Computed values

Ag<sub>2</sub>BaSiTe<sub>3</sub>Se in #1 | r2SCAN+rVV10 | bulk over shear modulus: 2.51 | longitudinal sound speed: 2.88 km/s | transverse sound speed: 1.47 km/s | mean sound speed: 1.65 km/s | Debye temperature: 158 K | minimum lattice thermal conductivity: 0.34 W/(m K)
Rh<sub>9</sub>WV<sub>2</sub> in #166 | r²SCAN | reflectance (450 nm): 73 % | reflectance (550 nm): 72 % | reflectance (633 nm): 70 % | reflectance (650 nm): 70 %